Computed values

crystal & case & functional & remark & most stable charge state [e] \\
\hline
Mo interstitial in a-Nb2O5 & Fermi level at mid-gap & r2SCAN & not checked against measurements; a learned potential made the glass & 6 \\